Simulation summary

wet chemical oxidation of the Ge-Si bond in SiGe (cluster model GeH2(SiH3)-SiH3) by aqueous H2O2, 1 extra explicit H2O, 1 M etchant, multistep oxidation by ωB97M-V/SMD//B3LYP-D4 (remark: this method missed its lab check) -> relative electronic energy of the pre-reactive complex (separated reactants set to zero) -17.0 kJ mol⁻¹, E_el(TS1, Si-O formation) − E_el(separated reactants) 88.9 kJ mol⁻¹, ΔE_INT with the bond unbroken vs. separated reactants 81.9 kJ mol⁻¹, electronic energy of the second transition state relative to the separated reactants (Ge-O forms, Ge-Si breaks and O-O breaks) 87.7 kJ/mol, electronic energy of the product complex relative to the isolated reactants -449.6 kJ mol⁻¹